## In3ScS6 (space group R3, #146)
derived from AMSET without the carriers' screening of phonons (r2SCAN's bands fitted to HSE06's, with spin-orbit coupling), and from the phonons' Boltzmann equation (r2SCAN+rVV10) results
peak figure of merit with electrons at 900 K for the lattice scaled from 300 K: 0.342

## Ga2ZnO4 spinel
derived from AMSET without the carriers' screening of phonons (r2SCAN's bands fitted to HSE06's, with spin-orbit coupling), and from the phonons' Boltzmann equation (r2SCAN) results
peak figure of merit with electrons at 900 K for the lattice scaled from 300 K: 0.0304

## MgAg2GeS4 (space group I-4, #82)
derived from AMSET without the carriers' screening of phonons (r2SCAN's bands fitted to HSE06's, with spin-orbit coupling), and from the phonons' Boltzmann equation (r2SCAN) results
peak figure of merit with electrons at 900 K for the lattice scaled from 300 K: 0.945

## Al2BiS4 (space group P4/nnc, #126)
derived from AMSET without the carriers' screening of phonons (r2SCAN's bands fitted to HSE06's, with spin-orbit coupling), and from the phonons' Boltzmann equation (r2SCAN+rVV10) results
peak figure of merit with electrons at 900 K for the lattice scaled from 300 K: 0.0496

## pyrite-type CdS2
derived from AMSET without the carriers' screening of phonons (r2SCAN's bands fitted to HSE06's, with spin-orbit coupling), and from the phonons' Boltzmann equation (r2SCAN) results
peak figure of merit with electrons at 900 K for the lattice scaled from 300 K: 0.931

## CdMg2O3 (space group P-3m1, #164)
derived from AMSET without the carriers' screening of phonons (r2SCAN's bands fitted to HSE06's, with spin-orbit coupling), and from the phonons' Boltzmann equation (r2SCAN) results
peak figure of merit with electrons at 900 K for the lattice scaled from 300 K: 0.053

## Ca3CdO4 (space group Cmmm)
derived from AMSET without the carriers' screening of phonons (r2SCAN's bands fitted to HSE06's, with spin-orbit coupling), and from the phonons' Boltzmann equation (r2SCAN+rVV10) results
peak figure of merit with electrons at 900 K for the lattice scaled from 300 K: 0.055

## Zn2PN3 (space group Cmc21, #36)
derived from AMSET without the carriers' screening of phonons (r2SCAN's bands fitted to HSE06's, with spin-orbit coupling), and from the phonons' Boltzmann equation (r2SCAN) results
peak figure of merit with electrons at 900 K for the lattice scaled from 300 K: 0.0366

## Zn2TeSe (space group P-4m2, #115)
derived from AMSET without the carriers' screening of phonons (r2SCAN's bands fitted to HSE06's, with spin-orbit coupling), and from the phonons' Boltzmann equation (r2SCAN+rVV10) results
peak figure of merit with electrons at 900 K for the lattice scaled from 300 K: 0.142

## Mo2Ba3O9 (space group R-3c, #167)
derived from AMSET without the carriers' screening of phonons (r2SCAN's bands fitted to HSE06's, with spin-orbit coupling), and from the phonons' Boltzmann equation (r2SCAN) results
peak figure of merit with electrons at 900 K for the lattice scaled from 300 K: 0.070

## PbGeO3 (space group R-3, #148)
derived from AMSET without the carriers' screening of phonons (r2SCAN's bands fitted to HSE06's, with spin-orbit coupling), and from the phonons' Boltzmann equation (r2SCAN+rVV10) results
peak figure of merit with electrons at 900 K for the lattice scaled from 300 K: 0.139

## Zn2CdMgO4 (space group Pc, #7), temperature: 300
derived from AMSET without the carriers' screening of phonons (r2SCAN's bands fitted to HSE06's, with spin-orbit coupling), and from the phonons' Boltzmann equation (r2SCAN) results
peak figure of merit with electrons at 900 K for the lattice scaled from 300 K: 0.0815